Calculated properties

* Pd3NiZrHf2As4 (space group Pm, monoclinic): hybrid DFT (HSE06) calculated electronic band gap Eg with SOC included 0.00 eV
* SnPd8Fe2 (space group C2/m, monoclinic): DFT (r2SCAN) calculated electronic band gap Eg with SOC included 0.00 eV
* Pt2ZnAl (space group I4/mmm): DFT (r2SCAN) calculated electronic band gap Eg with SOC included 0.00 eV
* Ga3IrMg2 (space group P63/mmc, hexagonal): DFT (r2SCAN) calculated electronic band gap Eg with SOC included 0.00 eV
* SnCu3Se3S (space group Cm, monoclinic): DFT (r2SCAN) calculated electronic band gap Eg with SOC included 0.00 eV
* Hf2NiS4 (space group Fd-3m, cubic): DFT (r2SCAN) calculated electronic band gap Eg with SOC included 0.00 eV
* Pt2Rh5Mn (space group I4/mmm, tetragonal): DFT (r2SCAN) calculated electronic band gap Eg with SOC included 0.00 eV
* ordered Sn0.2Ge0.8Se (space group C2/m, monoclinic): hybrid DFT (HSE06) calculated electronic band gap Eg with SOC included 0.00 eV
* Cu2Pt2Ni3 (space group C2/m, monoclinic): DFT (r2SCAN) calculated electronic band gap Eg with SOC included 0.00 eV
* MoW4V3 (space group P4/mmm, tetragonal): DFT (r2SCAN) calculated electronic band gap Eg with SOC included 0.00 eV
* Ba2AgBiO6 (space group Fm-3m): DFT (r2SCAN) calculated electronic band gap Eg with SOC included 0.00 eV
* SnY6S4 (space group Cmcm, orthorhombic): DFT (r2SCAN) calculated electronic band gap Eg with SOC included 0.00 eV
* AuPt4Mn3 (space group Pmmm, orthorhombic): DFT (r2SCAN) calculated electronic band gap Eg with SOC included 0.00 eV
* Sn2CuNi (space group P-3m1, trigonal): DFT (r2SCAN) calculated electronic band gap Eg with SOC included 0.00 eV
* U3MgK4N8 (space group R-3m, rhombohedral): DFT (r2SCAN) calculated electronic band gap Eg with SOC included 1.05 eV
* Mn2PdAu2 (space group C2/m): DFT (r2SCAN) calculated electronic band gap Eg with SOC included 0.00 eV
* AlNbHf2 (space group P4/mmm, tetragonal): DFT (r2SCAN) calculated electronic band gap Eg with SOC included 0.00 eV
* Sn3SrCs4Br12 (space group Im-3m, cubic): hybrid DFT (HSE06) calculated electronic band gap Eg with SOC included 1.72 eV
* Sn2Pd4MgCa (space group R-3m, rhombohedral): DFT (r2SCAN) calculated electronic band gap Eg with SOC included 0.00 eV
* Zr5P2Te4 (space group R-3m): r2SCAN+rVV10 calculated electronic band gap Eg with SOC included 0.00 eV
* Nb2Ta3Cu15S20 (space group P-42m, tetragonal): hybrid DFT (HSE06) calculated electronic band gap Eg with SOC included 2.66 eV
* Ba3ScTe5 (space group P63/mcm): hybrid DFT (HSE06) calculated electronic band gap Eg with SOC included 0.00 eV
* Ga3Au4CuCa2 (space group P-4m2, tetragonal): DFT (r2SCAN) calculated electronic band gap Eg with SOC included 0.00 eV
* PtAsP (space group P21/c, monoclinic): DFT (r2SCAN) calculated electronic band gap Eg with SOC included 0.00 eV
* AlAu3Mg2 (space group Cmmm, orthorhombic): DFT (r2SCAN) calculated electronic band gap Eg with SOC included 0.00 eV
* SnAu3Mg2 (space group P4/mmm, tetragonal): DFT (r2SCAN) calculated electronic band gap Eg with SOC included 0.00 eV
* BiPd6La (space group P4/mmm, tetragonal): DFT (r2SCAN) calculated electronic band gap Eg with SOC included 0.00 eV
* Ni13Au3 (space group Amm2): DFT (r2SCAN) calculated electronic band gap Eg with SOC included 0.00 eV
* PtPdMg2 (space group Fm-3m, cubic): DFT (r2SCAN) calculated electronic band gap Eg with SOC included 0.00 eV
* SrLaAuZn (space group F-43m): DFT (r2SCAN) calculated electronic band gap Eg with SOC included 0.00 eV
* YPo (space group Fm-3m): r2SCAN+rVV10 calculated electronic band gap Eg with SOC included 0.00 eV
* Al8Pt3Ca3 (space group C2/m, monoclinic): DFT (r2SCAN) calculated electronic band gap Eg with SOC included 0.00 eV